compound & symmetry & functional & result \\
\hline
Hf4CN2 & C2/m & r2SCAN & colour CIELAB (L*) 73; colour CIELAB (a*) 0.00; colour CIELAB (b*) 8; colour CIELAB (C*) 8 \\
ThCr2Si2-type PuCo2Si2 & - & r2SCAN & volume 15 Å³ per atom \\